r2SCAN predicts that a complex of an aluminum dopant on a hafnium site and a titanium dopant on a hafnium site in o-HfO₂ [Pca2₁, no. 29] (global-minimum configuration found for each charge state) (remark: the pair may not be bound; the supercell may bias an open shell's anisotropy; not checked against measurements) has a slope of the formation energy with tensile biaxial strain in the (001) plane (charge -2, Fermi level at the valence band top) of -25 meV/% and a slope of the formation energy with tensile strain under uniaxial stress along [100] (charge -2, Fermi level at the valence band top) of -21 meV/%.
r2SCAN gives a complex of a germanium dopant on a silicon site and a silicon-site vacancy in alpha-quartz SiO₂ [P3₂21, no. 154] (global-minimum configuration found for each charge state) (remark: depends on the cell's size; the supercell may bias an open shell's anisotropy; not checked against measurements) a slope of the formation energy with tensile biaxial strain in the (001) plane (charge -1, Fermi level at the valence band top) of 138 meV/%, a slope of the formation energy with tensile strain under uniaxial stress along [100] (charge -1, Fermi level at the valence band top, minimum over orientations) of -53 meV/% and a slope of the formation energy with tensile strain under uniaxial stress along [100] (charge -1, Fermi level at the valence band top, maximum over orientations) of 249 meV/%.
HSE06 predicts that a complex of a magnesium dopant on an aluminum site and a silicon dopant on an aluminum site in rhombohedral LaAlO₃ [R3̄c, no. 167] (global-minimum configuration found for each charge state) (remark: rough, as the host's stress is far from linear; the supercell may bias an open shell's anisotropy; not checked against measurements) has a slope of the formation energy with tensile biaxial strain in the (001) plane (charge +1, Fermi level at the valence band top) of -105 meV/%, a slope of the formation energy with tensile strain under uniaxial stress along [100] (charge +1, Fermi level at the valence band top, minimum over orientations) of -33 meV/% and a slope of the formation energy with tensile strain under uniaxial stress along [100] (charge +1, Fermi level at the valence band top, maximum over orientations) of -13 meV/%.
r2SCAN predicts that a complex of an yttrium dopant on an aluminum site and a zirconium dopant on an aluminum site in α-Al₂O₃ [R3̄c, no. 167] (global-minimum configuration found for each charge state) (remark: the supercell may bias an open shell's anisotropy; not checked against measurements) has a slope of the formation energy with tensile biaxial strain in the (001) plane (charge -1, Fermi level at the valence band top) of -833 meV/%, a slope of the formation energy with tensile strain under uniaxial stress along [100] (charge -1, Fermi level at the valence band top, minimum over orientations) of -336 meV/% and a slope of the formation energy with tensile strain under uniaxial stress along [100] (charge -1, Fermi level at the valence band top, maximum over orientations) of -271 meV/%.
HSE06 gives a complex of an aluminum dopant on an yttrium site and a nitrogen dopant on an oxygen site in bixbyite Y₂O₃ (global-minimum configuration found for each charge state) (remark: the supercell may bias an open shell's anisotropy; not checked against measurements) a slope of the formation energy with tensile biaxial strain in the (001) plane (charge +2, Fermi level at the valence band top, minimum over orientations) of -9 meV/%, a slope of the formation energy with tensile biaxial strain in the (001) plane (charge +2, Fermi level at the valence band top, maximum over orientations) of 70 meV/%, a slope of the formation energy with tensile strain under uniaxial stress along [110] (charge +2, Fermi level at the valence band top, minimum over orientations) of -48 meV/% and a slope of the formation energy with tensile strain under uniaxial stress along [110] (charge +2, Fermi level at the valence band top, maximum over orientations) of 104 meV/%.
r2SCAN predicts that a complex of an aluminum dopant on a magnesium site and a nitrogen dopant on an oxygen site in periclase (MgO) (global-minimum configuration found for each charge state) (remark: the pair may not be bound; the supercell may bias an open shell's anisotropy; not checked against measurements) has a slope of the formation energy with tensile biaxial strain in the (001) plane (charge +2, Fermi level at the valence band top, minimum over orientations) of -52 meV/%, a slope of the formation energy with tensile biaxial strain in the (001) plane (charge +2, Fermi level at the valence band top, maximum over orientations) of -30 meV/%, a slope of the formation energy with tensile strain under uniaxial stress along [110] (charge +2, Fermi level at the valence band top, minimum over orientations) of -25 meV/% and a slope of the formation energy with tensile strain under uniaxial stress along [110] (charge +2, Fermi level at the valence band top, maximum over orientations) of -14 meV/%.
r2SCAN gives Hf on Ga's site next to Li on Ga's site in beta-Ga2O3 [C2/m] (in its lowest form at each charge) (remark: the supercell may bias an open shell's anisotropy; not checked against measurements) a slope of the formation energy with tensile biaxial strain in the (001) plane (charge +1, Fermi level at the valence band top) of -176 meV/% and a slope of the formation energy with tensile strain under uniaxial stress along [100] (charge +1, Fermi level at the valence band top) of -58 meV/%.